DFT results

Within PBEsol, ordered TiGe$_{0.5}$Si$_{0.5}$ (Amm2) is found to have a resistivity at 300 K of 31.6 μΩ cm.
Within PBEsol, wurtzite CdS (P6$_{3}$mc) (uniaxial [1$\bar{1}$00] strain of -0.5%) is found to have an energy relative to the unstrained cell of 0.131 meV/atom and a uniaxial stress, positive in tension of -0.246 GPa.
Within HSE06, InAl3N2As2 (P3m1) is found to have a density of states within about 0.2 eV of the Fermi level of 0.037 states/eV per atom.
Within r²SCAN, GaBiF$_{6}$ (R$\bar{3}$) (remark: without LO-TO splitting) is found to have a top optical phonon of 583 cm⁻¹.